[CCSD(T)//ωB97X-D3(BJ)] the gas-phase dissociative electron attachment e⁻ + SeCl(NCO) → SeCl⁻ + NCO (remark: not checked against measurements): thermochemical threshold energy at 0 K = 0.06 eV
[LAK ΔSCF on r²SCAN geometries] m-phase HfO2(010) film between TiN(001) contacts with 3.7 added oxygen atoms per square nanometer, O atom (bonded to 4 Hf at 2.09 to 2.50 Å; 4.6 Å into the monoclinic HfO2(010) from the electrode's outer plane) in a stack (remark: atoms' shifts narrowly missed their lab check; one small model of the interface; the oxide's binding energies are probably too high): core-level O 1s binding energy (from the Fermi level, calibrated to one measured line) = 530.94 eV
[GGA-PBEsol] LuAuSi [P-6m2], r2SCAN-optimized geometry: ballistic conductance per area (across the (0001) plane) = 0.117 ×10¹⁵ S/m², ballistic conductance per area (across the (10-10) plane) = 0.134 ×10¹⁵ S/m², ballistic conductance per area (across the (11-20) plane) = 0.134 ×10¹⁵ S/m², ballistic conductance per area (across the (10-11) plane) = 0.137 ×10¹⁵ S/m²
[r²SCAN + Landauer transport] the Σ3 (11-1)/(-1-15)[1-10] asymmetric tilt grain boundary in fcc Rh (remark: this method missed its lab check): specific resistance = 0.344 fΩ m², mean electron reflection probability (incident from the (11-1) grain) = 42.1 %, mean electron reflection probability (incident from the (-1-15) grain) = 46.0 %, Landauer conductance per area = 1.282 ×10¹⁵ S/m²
[r²SCAN+rVV10] bare α-quartz SiO2(0001), closed by siloxane bridges, band of the N-C stretch of CH2 bonded to C and N (mixed with the N-C stretch of CH3 bonded to N; skeletal bend at Hf bonded to three N and O; 3 modes per cell) at the reacting site after the step Hf(NEtMe)4 → Hf(NEtMe)3* + NEtMe*, 1.4 nm² supercell (remark: not checked against measurements; the product may have lower forms): infrared intensity (per cell, field normal to the surface) = 22 km/mol
[rev-vdW-DF2//r²SCAN+rVV10] Sn(NMe2)4 adsorbed on bare monoclinic HfO2(-111), molecularly adsorbed at 0.76 per nm² (remark: not checked against measurements): adsorption energy (negative if bound) = -2.78 eV
[ωB97M-V//ωB97X-D3(BJ)] loss of O⁻ from RhOI on gas-phase electron attachment to leave neutral RhI (remark: not checked against measurements; unsure, as CCSD(T) disagrees): thermochemical threshold energy at 0 K = 1.95 eV
[RPBE ΔSCF on r²SCAN+rVV10 geometries] Ru(0001) surface with a 1/4 ML p(2×2) oxygen adlayer in hcp hollow sites, Br atom (in Br2Si; bonded to Si, and to Ru of the surface) of reacted SiBr4 (split into Br2Si (on O and Ru) and 2 × Br (on Ru)), θ = 0.99 nm⁻² (remark: its lab check passed, but had no case like this; other products may be lower): core-level Br 3d5/2 binding energy (from the Fermi level, calibrated to one measured line) = 68.98 eV